DFT results

Crystal & Space group & Case & Method & Remark & Median photon energy hν for optical transitions [eV] \\
\hline
4H-SnS2 & - & at a pressure of 8 GPa & r²SCAN+D3(BJ) & - & 5.694 \\
Sb2SeO6 & Ccce & - & DFT-PBEsol & - & 5.497 \\
Pb2P2O7 & C2/m & - & HSE06+BSE & - & 7.236 \\
rock-salt MgTe & - & - & DFT-PBEsol & - & 4.201 \\
TlI-type SnS & - & +0.8% uniaxial deformation along [010] & TASK & - & 3.754 \\
MoO3-II & P21/m & - & DFT-r2SCAN & - & 5.870 \\
TlYbF3 (thallium ytterbium fluoride) & Pm-3m & - & DFT-PBEsol & 4f levels left out & 7.690 \\
SrPdH6 (strontium palladium hydride) & R-3m & - & rMS-RPBEl & - & 5.521 \\